## Zn(OH)F (space group Pnma)
r²SCAN+rVV10 results
density: 4.59 g/cm³
energy above competing phases: 28 meV/atom
cohesive energy: 3.76 eV/atom